{"formula": "Al₂Cu", "sg": "#140", "case": "unsupported (110) film with a thickness of 1.13 nm, made, slab of 11 atomic planes cleaved to leave Al 0.77 Å above the underlying Cu plane on each face, conduction along [001] at 300 K", "xc": "PBEsol on rescaled r2SCAN geometries", "remark": "not checked against measurements", "width-normalized ballistic conductance at ΔEF = -0.2 eV [G₀/nm]": 15.2, "width-normalized ballistic conductance at ΔEF = -0.1 eV [G₀/nm]": 14.5, "width-normalized ballistic conductance at ΔEF = +0.1 eV [G₀/nm]": 14.4, "width-normalized ballistic conductance at ΔEF = +0.2 eV [G₀/nm]": 15.7}
{"formula": "Os", "sg": "P63/mmc", "case": "free-standing 2.38 nm thick (0001) film, 11 atomic layers, 300 K, current along [1-100]", "xc": "PBEsol on rescaled r2SCAN geometries", "remark": "not checked against measurements", "width-normalized ballistic conductance at ΔEF = -0.2 eV [G₀/nm]": 38.8, "width-normalized ballistic conductance at ΔEF = -0.1 eV [G₀/nm]": 38.2, "width-normalized ballistic conductance at ΔEF = +0.1 eV [G₀/nm]": 37.9, "width-normalized ballistic conductance at ΔEF = +0.2 eV [G₀/nm]": 37.8}
{"formula": "MoP", "sg": "#187", "case": "unsupported (0001) film with a thickness of 1.11 nm, made, 7 atomic planes, Mo termination on each side, ordered N adsorption on the top surface at 5.5 atoms nm⁻², [1-100] transport at 300 K", "xc": "PBEsol + non-self-consistent spin-orbit coupling on rescaled r2SCAN geometries", "remark": "not checked against measurements", "width-normalized ballistic conductance at ΔEF = -0.2 eV [G₀/nm]": 8.02, "width-normalized ballistic conductance at ΔEF = -0.1 eV [G₀/nm]": 7.95, "width-normalized ballistic conductance at ΔEF = +0.1 eV [G₀/nm]": 7.04, "width-normalized ballistic conductance at ΔEF = +0.2 eV [G₀/nm]": 6.19}
{"formula": "RuSi", "sg": "#221", "case": "unsupported (100) film with a thickness of 1.02 nm, made, 7 atomic planes, both outermost planes Si, [011] transport at 300 K", "xc": "PBEsol on rescaled r2SCAN geometries", "remark": "not checked against measurements; functionals differ widely on its moments", "ballistic conductance per unit width G/W [G₀/nm]": 10.7, "conductance per unit cross-section in the ballistic limit [×10¹⁵ S/m²]": 0.811, "Sharvin conductance per unit area relative to the bulk value": 1.80, "bulk-normalized conductivity (CRTA, same τ as bulk)": 0.858}